When Se<sub>O</sub> (6-fold site) in SrCu<sub>2</sub>O<sub>3</sub> (Cmmm) (1 in 18) is calculated with MACE-MPA-0 (machine-learned potential), the substitution energy is 3.33 eV. When Al<sub>B</sub> in AlB2-type YB<sub>2</sub> (1 in 16) is calculated with PBEsol, the substitution energy is 1.82 eV. We ran SevenNet-0 (machine-learned potential) on the (11-20) surface of Li2ZrF6 (P-31m) (7.5 Å film) and found that its surface energy is 0.83 J/m². When NbSnS3Se (P3m1) is calculated with r2SCAN-L, the density of states within about 0.4 eV of the Fermi level is 0.351 states/eV per atom. When Nb<sub>3</sub>VRu<sub>4</sub> (P4/mmm) is calculated with PBEsol, the density of states within about 0.4 eV of the Fermi level is 0.961 states/eV per atom. When a neutral Bi vacancy in YCd2BiO6 (R3) (40-atom cell, from the pure elements) is calculated with r²SCAN, the defect formation energy is 11.30 eV. We ran r²SCAN on Cd<sub>Mg</sub> (site 1 of 2) in Mg<sub>2</sub>La (P6<sub>3</sub>/mmc) (1 in 24) and found that its density of states within about 0.4 eV of the Fermi level is 0.959 states/eV per atom. When Ti<sub>4</sub>AlGeN<sub>2</sub>(11-20) (P-6m2) (7.4 Å film) is calculated with r²SCAN, the work function is 3.45 eV. We ran PBEsol on VPtB (Cmcm) and found that its volume is 11.0 Å³ per atom. When Sn<sub>i</sub><sup>0</sup> in ZnSn<sub>2</sub> (Fm-3m) (24-atom cell, Sn-rich) is calculated with vdW-DF3-opt1 (remark: doubtful: it includes the strain energy of another functional's geometry), the defect formation energy is 1.33 eV. We ran r²SCAN on the (110) surface of CoPt8 (I4/mmm) (11.7 Å film) and found that its work function is 5.54 eV. We ran r²SCAN on SrIn<sub>8</sub>(100) (I4/mmm) (14.7 Å film) and found that its mean distance to the nearest neighbour is 3.080 Å, its distance between the film's outermost nuclei is 13.26 Å and its shortest distance between two atoms is 2.957 Å.